Simulation summary

ωB97M-V//ωB97X-D3(BJ) predicts that gaseous Sn(nBu)Cl2 (name: butyldichlorotin) has a Sn 5p component of the MO emptied upon vertical ionization of 38 %, a Cl 3p component of the MO emptied upon vertical ionization of 20 %, a Sn 5s component of the MO emptied upon vertical ionization of 18 %, a C 2p component of the MO emptied upon vertical ionization of 17 % and a r<sub>rms</sub> of the orbital vacated on vertical ionisation of 2.1 Å.
ωB97M-V//ωB97X-D3(BJ) predicts that gaseous SnH(NH2) (name: amidohydridotin) has a Sn 5p component of the MO emptied upon vertical ionization of 47 %, a Sn 5s component of the MO emptied upon vertical ionization of 25 %, a H 1s component of the MO emptied upon vertical ionization of 22 % and a r<sub>rms</sub> of the orbital vacated on vertical ionisation of 1.8 Å.
ωB97M-V//ωB97X-D3(BJ) gives gaseous SnCl (name: tin monochloride) a Sn 5p component of the MO emptied upon vertical ionization of 88 %, a Cl 3p component of the MO emptied upon vertical ionization of 8 %, a weight of the vertical-ionisation hole orbital outside the span of the occupied free-atom shells of 4 % and a r<sub>rms</sub> of the orbital vacated on vertical ionisation of 1.9 Å.
ωB97M-V//ωB97X-D3(BJ) predicts that gaseous SnH2Ph (name: dihydrido(phenyl)tin) has a Sn 5p component of the MO emptied upon vertical ionization of 63 %, a C 2p component of the MO emptied upon vertical ionization of 14 %, a Sn 5s component of the MO emptied upon vertical ionization of 11 %, a H 1s component of the MO emptied upon vertical ionization of 8 % and a r<sub>rms</sub> of the orbital vacated on vertical ionisation of 2.1 Å.
ωB97M-V//ωB97X-D3(BJ) predicts that gaseous SnMe2(vinyl) (name: dimethyl(vinyl)tin) has a Sn 5p component of the MO emptied upon vertical ionization of 58 %, a C 2p component of the MO emptied upon vertical ionization of 18 %, a Sn 5s component of the MO emptied upon vertical ionization of 14 %, a H 1s component of the MO emptied upon vertical ionization of 5 % and a r<sub>rms</sub> of the orbital vacated on vertical ionisation of 2.0 Å.
ωB97M-V//ωB97X-D3(BJ) predicts that gaseous SnH2(AsH3) (name: (arsine)dihydridotin) has a Sn 5p component of the MO emptied upon vertical ionization of 54 %, a Sn 5s component of the MO emptied upon vertical ionization of 24 %, a H 1s component of the MO emptied upon vertical ionization of 19 % and a r<sub>rms</sub> of the orbital vacated on vertical ionisation of 1.9 Å.
ωB97M-V//ωB97X-D3(BJ) gives gaseous SnMe2F (name: fluorodimethyltin) a Sn 5p component of the MO emptied upon vertical ionization of 48 %, a Sn 5s component of the MO emptied upon vertical ionization of 19 %, a C 2p component of the MO emptied upon vertical ionization of 17 %, a F 2p component of the MO emptied upon vertical ionization of 5 %, a H 1s component of the MO emptied upon vertical ionization of 5 % and a weight of the vertical-ionisation hole orbital outside the span of the occupied free-atom shells of 4 %.